In the lab, MgGa (I41/a) shows a formation enthalpy of -26 kJ/mol (referred to solid Mg and solid Ga).
Q: What does vdW-DF-cx give for MgGa in C2/m?
A: The ΔEf is -0.13 eV/atom.

Q: What does DFT (LDA) give for a sheet of TiS2 (on the lattice of HfS2)?
A: The calculated direct band gap is 0.476 eV.